DFT results

DFT (r2SCAN) predicts that Sc2CuGe (space group P21/m) (remark: metallic, and in good metals electrons carry most of the heat) has a B/G ratio of 1.75, a longitudinal sound velocity vL of 5.72 km s⁻¹, a shear wave velocity of 3.26 km s⁻¹, an average speed of sound of 3.62 km s⁻¹, a Debye temperature (ΘD) of 408 K and a κL,min of 0.98 W/m·K.

DFT (r2SCAN) gives ScRhSn (space group P-62m) (remark: metallic, and in good metals electrons carry most of the heat) a B/G ratio of 2.76, a longitudinal sound velocity vL of 4.87 km s⁻¹, a shear wave velocity of 2.41 km s⁻¹, an average speed of sound of 2.70 km s⁻¹, a Debye temperature (ΘD) of 303 K and a κL,min of 0.77 W/m·K.

DFT (r2SCAN) gives YHfPt6 (space group P4/mmm) (remark: metallic, and in good metals electrons carry most of the heat) a B/G ratio of 2.32, a longitudinal sound velocity vL of 4.32 km s⁻¹, a shear wave velocity of 2.26 km s⁻¹, an average speed of sound of 2.53 km s⁻¹, a Debye temperature (ΘD) of 295 K and a κL,min of 0.76 W/m·K.

DFT (r2SCAN) predicts that WNi5Cu2 (space group I4/mmm) (remark: metallic, and in good metals electrons carry most of the heat) has a B/G ratio of 2.47, a longitudinal sound velocity vL of 5.53 km s⁻¹, a shear wave velocity of 2.83 km s⁻¹, an average speed of sound of 3.18 km s⁻¹, a Debye temperature (ΘD) of 422 K and a κL,min of 1.2 W/m·K.